DFT results

Crystal, Symmetry, System, Functional, Remark, ΔH_f (E_F = E_VBM + E_g/2) [eV]
tetragonal YOF, P4/nmm, "O vacancy, in the growth that favours it most", r2SCAN with HSE06 band edges, further charges may be stable, -1.46
CdInPSe, #160, "Vac_Cd center, growth conditions giving the lowest defect formation energy", r2SCAN+rVV10 with HSE06 band edges, further charges may be stable, 1.98
MgCd7Te8, #216, "Li_Cd center, Wyckoff site 24g, x = 0.0, y = 0.25, z = 0.25, growth conditions minimizing the defect's E_form", r2SCAN+rVV10 with HSE06 band edges, -, 0.22
B1 YN, -, "Li_i center, growth conditions giving the lowest defect formation energy", r2SCAN with HSE06 band edges, -, 1.42
Rb5LiO2Te, #123, "Vac_Rb center, under growth conditions most conducive to the defect, on the 1a site at (0, 0, 0)", r2SCAN+rVV10 with HSE06 band edges, further charges may be stable, 1.44
Ca2PtSnO6, #14, "Li_Ca center, growth conditions giving the lowest defect formation energy", r2SCAN with HSE06 band edges, further charges may be stable, 0.89
BaSiO3, P212121, "K on Ba's site, in the growth that favours it most", r2SCAN with HSE06 band edges, further charges may be stable, -0.28
TaRuAs, F-43m, "Te on As's site, in the growth that favours it most", r2SCAN with HSE06 band edges, -, 0.62